{"compound": "oxygen vacancy (V_O) in amorphous indium gallium zinc oxide with In:Ga:Zn = 3:1:1", "system": "Fermi level at the conduction band minimum, against ½O2", "method": "HSE06 (relaxed in HSE06)", "remark": "a learned potential made the glass; not checked against measurements; some of its traps are shallow in r2SCAN, and may ionise in a larger cell", "formation energy spread (1σ) over sites at charge 0 [eV]": 0.42}
{"compound": "V_O+H complex in a-InGaO with In:Ga = 3:1", "system": "Fermi level at the conduction band minimum, against ½O2 and ½H2", "method": "DD-PBE0", "remark": "a learned potential made the glass; not checked against measurements; some of its traps are shallow in r2SCAN, and may ionise in a larger cell", "formation energy spread (1σ) over sites at charge -1 [eV]": 0.54}
{"compound": "H interstitial in amorphous In-Ga-Zn-O (In:Ga:Zn = 5:1:3)", "system": "Fermi level at the conduction band minimum, against ½H2", "method": "HSE", "remark": "a learned potential made the glass; not checked against measurements; some of its traps are shallow in r2SCAN, and may ionise in a larger cell", "formation energy spread (1σ) over sites at charge -1 [eV]": 0.31}
{"compound": "H interstitial in amorphous In-Ga-Zn-O (In:Ga:Zn = 2:1:2)", "system": "Fermi level at the conduction band minimum, against ½H2", "method": "HSE", "remark": "a learned potential made the glass; not checked against measurements", "formation energy spread (1σ) over sites at charge +1 [eV]": 0.23, "standard deviation of the formation energy over sites in charge state -1 (only hydride configurations counted for charge -1) [eV]": 0.30}
{"compound": "F_O in amorphous In-Ga-Zn-O (In:Ga:Zn = 5:1:6)", "system": "Fermi level at the conduction band minimum, against ½F2 and ½O2", "method": "HSE06 (relaxed in HSE06)", "remark": "a learned potential made the glass; not checked against measurements; some sites trap no further electrons; some of its traps are shallow in r2SCAN, and may ionise in a larger cell", "formation energy spread (1σ) over sites at charge -1 [eV]": 0.60}
{"compound": "interstitial H in amorphous In-Ga oxide (In:Ga = 2:1)", "system": "Fermi level at the conduction band minimum, against ½H2", "method": "HSE06 (relaxed in HSE06)", "remark": "a learned potential made the glass; not checked against measurements; some of its traps are shallow in r2SCAN, and may ionise in a larger cell", "formation energy spread (1σ) over sites at charge -1 [eV]": 0.42}
{"compound": "F_O in amorphous In-Ga-Zn-O (In:Ga:Zn = 2:2:1)", "system": "Fermi level at the conduction band minimum, against ½F2 and ½O2", "method": "HSE06 (relaxed in HSE06)", "remark": "a learned potential made the glass; not checked against measurements; some sites trap no further electrons; some of its traps are shallow in r2SCAN, and may ionise in a larger cell", "formation energy spread (1σ) over sites at charge -1 [eV]": 0.45}
{"compound": "oxygen vacancy (V_O) in amorphous indium gallium zinc oxide with In:Ga:Zn = 1:1:4", "system": "Fermi level at the conduction band minimum, against ½O2", "method": "DD-PBE0", "remark": "a learned potential made the glass; not checked against measurements; some of its traps are shallow in r2SCAN, and may ionise in a larger cell", "formation energy spread (1σ) over sites at charge 0 [eV]": 0.36}
{"compound": "interstitial H in amorphous In-Ga-Zn oxide (In:Ga:Zn = 10:1:1)", "system": "Fermi level at the conduction band minimum, against ½H2", "method": "r²SCAN", "remark": "a learned potential made the glass; not checked against measurements", "formation energy spread (1σ) over sites at charge +1 [eV]": 0.21, "standard deviation of the formation energy over sites in charge state -1 (only hydride configurations counted for charge -1) [eV]": 0.33}
{"compound": "O interstitial in amorphous In-Ga-Zn-O (In:Ga:Zn = 1:3:6)", "system": "Fermi level at the conduction band minimum, against ½O2", "method": "r²SCAN", "remark": "a learned potential made the glass; not checked against measurements, and a related check on crystals missed", "formation energy spread (1σ) over sites at charge 0 [eV]": 0.22, "formation energy spread (1σ) over sites at charge -2 [eV]": 0.31}
{"compound": "Cl_O in amorphous In-Ga-Zn-O (In:Ga:Zn = 1:2:1)", "system": "Fermi level at the conduction band minimum, against ½Cl2 and ½O2", "method": "DD-PBE0", "remark": "a learned potential made the glass; not checked against measurements", "formation energy spread (1σ) over sites at charge +1 [eV]": 0.54}
{"compound": "V_O filled by two H in low-density amorphous InGaZnO4 (mass density 5.24 g/cm³)", "system": "Fermi level at the conduction band minimum, against ½O2 and ½H2", "method": "DD-PBE0", "remark": "a learned potential made the glass; not checked against measurements", "formation energy spread (1σ) over sites at charge +2 [eV]": 0.29, "formation energy spread (1σ) over sites at charge 0 [eV]": 0.32}
{"compound": "substitutional chlorine impurity (Cl_O) in an amorphous oxide of In and Zn in the atomic ratio 1:1", "system": "Fermi level at the conduction band minimum, against ½Cl2 and ½O2", "method": "r²SCAN", "remark": "a learned potential made the glass; not checked against measurements; the sites that gave a value needn't be typical; some sites trap no further electrons; some of its traps are shallow in r2SCAN, and may ionise in a larger cell", "formation energy spread (1σ) over sites at charge -1 [eV]": 0.78}
{"compound": "interstitial F in amorphous In-Ga-Zn oxide (In:Ga:Zn = 4:1:1)", "system": "Fermi level at the conduction band minimum, against ½F2", "method": "r²SCAN", "remark": "a learned potential made the glass; not checked against measurements", "formation energy spread (1σ) over sites at charge -1 [eV]": 0.23}
{"compound": "H interstitial in amorphous In-Ga-Zn-O (In:Ga:Zn = 1:4:1)", "system": "Fermi level at the conduction band minimum, against ½H2", "method": "HSE06 (relaxed in HSE06)", "remark": "a learned potential made the glass; not checked against measurements; some of its traps are shallow in r2SCAN, and may ionise in a larger cell", "formation energy spread (1σ) over sites at charge -1 [eV]": 0.33}
{"compound": "F interstitial in amorphous In-Ga-O (In:Ga = 1:1)", "system": "Fermi level at the conduction band minimum, against ½F2", "method": "DD-PBE0", "remark": "a learned potential made the glass; not checked against measurements", "formation energy spread (1σ) over sites at charge -1 [eV]": 0.16}
{"compound": "N_O in amorphous In-Ga-Zn-O (In:Ga:Zn = 2:3:1)", "system": "Fermi level at the conduction band minimum, against ½N2 and ½O2", "method": "r²SCAN", "remark": "a learned potential made the glass; not checked against measurements, and a related check on crystals missed", "formation energy spread (1σ) over sites at charge +1 [eV]": 0.45, "formation energy spread (1σ) over sites at charge -1 [eV]": 0.17}
{"compound": "O interstitial in amorphous In-Ga-Zn-O (In:Ga:Zn = 1:1:2)", "system": "Fermi level at the conduction band minimum, against ½O2", "method": "DD-PBE0", "remark": "a learned potential made the glass; not checked against measurements, and a related check on crystals missed", "formation energy spread (1σ) over sites at charge 0 [eV]": 0.20, "formation energy spread (1σ) over sites at charge -2 [eV]": 0.44}
{"compound": "Cl_O defect in amorphous Ga2O3", "system": "Fermi level at the conduction band minimum, against ½Cl2 and ½O2", "method": "HSE06 (relaxed in HSE06)", "remark": "a learned potential made the glass; not checked against measurements", "formation energy spread (1σ) over sites at charge +1 [eV]": 0.51, "formation energy spread (1σ) over sites at charge -1 [eV]": 0.62}
{"compound": "substitutional nitrogen impurity (N_O) in an amorphous oxide of Ga and Zn in the atomic ratio 1:5", "system": "Fermi level at the conduction band minimum, against ½N2 and ½O2", "method": "HSE", "remark": "a learned potential made the glass; not checked against measurements, and a related check on crystals missed; a single hole may be bound too weakly", "formation energy spread (1σ) over sites at charge 0 [eV]": 0.18}
{"compound": "oxygen vacancy (V_O) in amorphous indium gallium zinc oxide with In:Ga:Zn = 3:1:2", "system": "Fermi level at the conduction band minimum, against ½O2", "method": "r²SCAN", "remark": "a learned potential made the glass; not checked against measurements; some of its traps are shallow in r2SCAN, and may ionise in a larger cell", "formation energy spread (1σ) over sites at charge 0 [eV]": 0.36}
{"compound": "N on O's site in amorphous In-Zn oxide (In:Zn = 1:3)", "system": "Fermi level at the conduction band minimum, against ½N2 and ½O2", "method": "HSE", "remark": "a learned potential made the glass; not checked against measurements, and a related check on crystals missed; a single hole may be bound too weakly", "formation energy spread (1σ) over sites at charge 0 [eV]": 0.17}
{"compound": "substitutional nitrogen impurity (N_O) in an amorphous oxide of In and Zn in the atomic ratio 1:2", "system": "Fermi level at the conduction band minimum, against ½N2 and ½O2", "method": "HISS", "remark": "a learned potential made the glass; not checked against measurements, and a related check on crystals missed; a single hole may be bound too weakly", "formation energy spread (1σ) over sites at charge 0 [eV]": 0.21}
{"compound": "F on O's site in amorphous In-Zn oxide (In:Zn = 1:5)", "system": "Fermi level at the conduction band minimum, against ½F2 and ½O2", "method": "HISS", "remark": "a learned potential made the glass; not checked against measurements; some of its traps are shallow in r2SCAN, and may ionise in a larger cell", "formation energy spread (1σ) over sites at charge -1 [eV]": 0.64}
{"compound": "O interstitial in amorphous In-Ga-Zn-O (In:Ga:Zn = 3:2:1)", "system": "Fermi level at the conduction band minimum, against ½O2", "method": "DD-PBE0", "remark": "a learned potential made the glass; not checked against measurements, and a related check on crystals missed", "formation energy spread (1σ) over sites at charge 0 [eV]": 0.23, "formation energy spread (1σ) over sites at charge -2 [eV]": 0.19}
{"compound": "an O vacancy holding one H in amorphous In-Ga oxide (In:Ga = 1:2)", "system": "Fermi level at the conduction band minimum, against ½O2 and ½H2", "method": "HSE", "remark": "a learned potential made the glass; not checked against measurements", "formation energy spread (1σ) over sites at charge +1 [eV]": 0.36}
{"compound": "V_O containing one H in amorphous In_1Ga_3Zn_2O_x", "system": "Fermi level at the conduction band minimum, against ½O2 and ½H2", "method": "DD-PBE0", "remark": "a learned potential made the glass; not checked against measurements; some of its traps are shallow in r2SCAN, and may ionise in a larger cell", "formation energy spread (1σ) over sites at charge -1 [eV]": 0.51}